{"formula": "PtCuAu14", "sg": "Amm2, #38", "xc": "r²SCAN", "nearest-neighbour bond length d(Cu–Au) [Å]": 2.81, "nearest-neighbour bond length d(Pt–Au) [Å]": 2.83, "smallest gold–gold separation d_min [Å]": 2.84}
{"formula": "Zr2Fe2Zn", "sg": "Immm, #71", "xc": "r²SCAN", "density of states at the Fermi level [per eV per atom]": 0.80}
{"formula": "Ag2MoCl6", "sg": "P-1", "xc": "r2SCAN+U+rVV10", "mean combined spin moment of each Mo atom and the polarization it induces [μ_B]": 2}
{"formula": "AgGaSnSe4", "sg": "I-4", "xc": "r2SCAN+rVV10 shifted to the HSE06 gap", "long-wavelength refractive index": 2.74, "ion-clamped dielectric constant": 7.48, "refractive index at a wavelength of 589 nm": 3.19, "long-wavelength birefringence": 0.017, "Δn at 589 nm": 0.046, "energy at which direct absorption first reaches 1 per micrometre [eV]": 1.87}